With DFT-HSE06, we obtain for Sn_Pb (next to 2 S and 4 Te) in Pb6SSeTe4 in P1, no. 1 (1 out of 18) (remark: doubtful: it includes the strain energy of another functional's geometry) an energy of substitution of 0.42 eV. With PET-OMat-S (machine-learned potential), we obtain for Zn_Mg (4-fold site) in β′-Mg9Si5 (1 out of 18) an energy of substitution of 0.26 eV.